Calculated properties

According to HSE06, a neutral missing Ge atom in Sr3NiAl3Ge2 (space group P31m) (27-atom cell) has an average DOS within approximately ±0.4 eV of the Fermi level of 0.331 states/eV per atom. At the AM05 level, W substituting for Cu in B2 PdCu (space group Pm-3m) (1 in 16) shows an average DOS within approximately ±0.4 eV of the Fermi level of 0.466 states/eV per atom.